DFT results

Crystal & Symmetry & Case & Theory & Remark & Result \\
\hline
AuPbAs & P2$_1$3, no. 198 & - & DFT-PBEsol & - & density of states within about 0.4 eV of the Fermi level 0.467 states/eV per atom; shear modulus (Hill average) 13.61 GPa; Young's modulus (Hill average) 38.57 GPa; elastic constant C11 110.2 GPa; elastic constant C12 60.51 GPa; elastic constant C44 8.89 GPa \\
MgZnMo$_2$O$_8$ & P2, no. 3 & +1.5% shear strain between [010] and [001] & AM05 & doubtful: the differences between the cells may be largely numerical noise or rounding & hole mass (harmonic mean over directions) 2.233 m_e \\
V$_6$MnCo & Cmmm, no. 65 & at 7.5 GPa & HISS & - & volume 11.6 Å³/atom \\
VPd4Au3 & Fmmm & -2% biaxial strain in the (001) plane & DFT-PBEsol & - & net magnetic moment 0.00 μB/atom \\